CdZn4SSe4 in Imm2, #44 / PET-MAD-S 1.6 (machine-learned potential) / energy of formation -0.87 eV/atom
TiTaNbC3 in Pm, +1.5% shear strain between [001] and [100] / WC / calculated band gap 0.00 eV
Sc3AlN4 in Pmmm, #47 / DFT (LDA) / volume 10.3 Å³/atom
GaAl2 in I4/mmm, #139, pressurized to 7.5 GPa / DFT (PBEsol) / volume 15.1 Å³/atom
Ba2PbSnO6 in Fm-3m, #225 / DFT (PBEsol) (remark: without LO-TO splitting) / top optical phonon 707 cm-1
ErMn3CoC in P6/mmm / DFT (PBE) / energy of formation -0.08 eV/atom
CsKPb2I6 in P4/mmm / PET-OMAD-S (machine-learned potential) / lowest optical phonon at the zone centre (negative if imaginary) -47.62 cm⁻¹
Fe2Co3Cu3 in P4mm, #99, (001) biaxial strain, ε = +3.6% / DFT (PBE) / volume 11.7 Å³/atom